Compound, Space group, Method, Remark, Lattice thermal conductivity parallel to c (300 K) [W/(m·K)]
AlIn4AsSb4, No. 160, r2SCAN meta-GGA, doubtful, 8.838